DFT (r2SCAN) predicts that the Y-Ag-Al compound YAgAl in P63/mmc, hexagonal (remark: doubtful: the average over energy may be far from the value at the Fermi level itself, and can even change the other way) has a mean density of states in a window of roughly ±0.2 eV centred on EF of 0.543 states/eV per atom.